Computed values

bare Mo(110) slab, reaction Ru(tmm)(CO)3 → Ru(tmm)(CO)2* + CO* (Ru(tmm)(CO)3 = tricarbonyl(trimethylenemethane)ruthenium) at a full inhibitor layer of acetylacetone (enol) (bound by Hacac → C5H7O2* + ½ H2; 3.3 per nm²), less one molecule per cell,, 1.54 nm² supercell; r2SCAN+rVV10 (remark: not checked against measurements); reaction energy before product desorption, relative to the separated reactants -1.42 eV
reduced-density amorphous InGaZnO4 (ρ = 5.24 g cm⁻³), O atom (neighbours Ga at 1.86 Å (which has 4 O), In at 2.03 Å (4 O), Zn at 2.14 Å (4 O); 2.02 Å from the defect) at an O vacancy holding one H (charge +1; as H on metal; the missing O was bonded to 1 In, 2 Ga and 1 Zn; nearest metals Ga at 2.0 Å, Ga at 2.0 Å, Zn at 2.1 Å, In at 2.4 Å and Zn at 3.7 Å); r2SCAN (remark: such values missed their lab check; a learned potential made the glass; the structure isn't a minimum in HSE06; the sign means little, as η is near 1); C_Q(¹⁷O) 5.20 MHz; ηQ 1
Al3Ni [Pnma], Ni on Al's site paired with one Al vacancy; r2SCAN + transition-state theory with r2SCAN vibrations (remark: this method missed its lab check on diffusion in compounds; its lowest form is Ni vacancy plus 2 × Ni on Al's site; a lower path may exist); lg D of the migrating defect in the [001] direction (c axis), D in cm² s⁻¹, 300 °C -12.9
coherently strained In0.5Ga0.5P on GaAs(001), at interface 1; r2SCAN (remark: the alloy is an ordered stand-in; the same calculation in HSE06 missed its lab check); valence band offset (VBM of GaAs less that of In0.5Ga0.5P) 0.31 eV